Computed values

Formula, Case, Functional, Remark, Excess specific resistance relative to the clean boundary [fΩ m²], Resistance–area product (RA) [fΩ m²], Average probability of electron reflection [%], G/A (Landauer) [×10¹⁵ S/m²]
H segregated at the fcc Al Σ5 (310)[001] symmetric tilt GB, "interstitial site, solute coverage 3.96 atoms/nm²", LAK + Landauer transport, the same calculation in r2SCAN missed its lab check on pure metals' clean boundaries; the solute changed the boundary's structure; may not be converged, 0.079, 0.429, 37.7, 0.8788
Ru at the Σ7 (111) twist grain boundary in fcc Cu, "substituting for Cu, 2.58 solute atoms per nm²", LAK + Landauer transport, the same calculation in r2SCAN missed its lab check on pure metals' clean boundaries; the solute hardly binds there; the solute's site lies off the boundary plane; the solute changed the boundary's structure; may not be converged, 0.442, 0.547, 37.9, 0.6928
N at the Σ3 (112) coherent twin (symmetric tilt about [11̄0]) in bcc W, "interstitial site, solute coverage 8.13 atoms/nm²", PBEsol + spin-orbit coupling + Landauer transport, the same calculation in r2SCAN missed its lab check on pure metals' clean boundaries; may not be converged, 0.45, 1.64, 56.1, 0.3428
F at the Σ5 (001) twist grain boundary in fcc Ir, "substituting for Ir, 2.71 solute atoms per nm²", PBEsol + Landauer transport, the same calculation in r2SCAN missed its lab check on pure metals' clean boundaries; the solute changed the boundary's structure; may not be converged, 0.138, 0.739, 60.1, 0.8136
θ-CuAl₂ (211) twin boundary with Zn replacing Al, with 1.36 solute atoms per square nanometre, r²SCAN + Landauer transport, this method missed its lab check on pure metals' clean boundaries; may include another fault beside the boundary; may not be converged, 0.035, 0.949, 47.5, 0.4999
Sc in the core of the Σ5 (001) CSL twist boundary in bcc Mo, "occupying Mo lattice sites, 1.01 solutes per nm²", r²SCAN + Landauer transport, this method missed its lab check on pure metals' clean boundaries; may not be converged, 0.030, 1.14, 58.5, 0.5125
Ti substituting for Ni at the Σ7 (321)[-111] symmetric tilt grain boundary in CsCl-type NiAl, 3.26 solute atoms per nm², LAK + Landauer transport, the same calculation in r2SCAN missed its lab check on pure metals' clean boundaries; may not be converged, 0.289, 1.08, 53.0, 0.4904
P substituting for Ti at the (101) twin boundary in C54 TiSi2, "1.24 solute atoms per nm², with a the shortest axis and c the longest", PBEsol + Landauer transport, the same calculation in r2SCAN missed its lab check on pure metals' clean boundaries; may not be converged, 0.371, 1.34, 46.3, 0.3452
Mo_Al substitution at the Σ3 (111)[11̄0] STGB in CsCl-type RuAl, with 6.49 solute atoms per square nanometre, PBEsol + Landauer transport, the same calculation in r2SCAN missed its lab check on pure metals' clean boundaries; the solute hardly binds there; the solute's site lies off the boundary plane; may not be converged, 0.86, 2.36, 76.6, 0.3248
Ag at the Σ11 (113)[11̄0] STGB of Rh (fcc), "occupying Rh lattice sites, 2.78 solutes per nm²", r²SCAN + Landauer transport, this method missed its lab check on pure metals' clean boundaries; may not be converged, 0.126, 0.320, 43.1, 1.346
Cu replacing Si at the Σ = 9 (221)[11̄0] symmetrical tilt grain boundary in C1 (fluorite) CoSi₂, with 0.79 solute atoms per square nanometre, PBEsol + Landauer transport, the same calculation in r2SCAN missed its lab check on pure metals' clean boundaries; may not be converged, -0.060, 1.84, 60.1, 0.3273